Computed values

Q: What does r2SCAN ΔSCF on r2SCAN+rVV10 geometries give for a surface O atom (bonded to H and 2 Zn; donating an H bond to O; 0.2 Å above the adsorbate-free surface's top heavy atom) beside the adsorbed product of the step O-ZnEt* + H2O2 → O-Zn(OEt)* + H2O (earlier: ZnEt2 binds at O-H and loses Et as C2H6) on hydroxylated w-ZnO(0001) with a bridging OH coverage of 5.6 nm⁻² (surface coverage 0.92 nm⁻²) (remark: its lab check passed, but had no case like this; the slab has an unscreened polarization field; the product may have lower forms)?
A: The final-state component of the O 1s CLS (referenced to the substrate line) is 0.73 eV.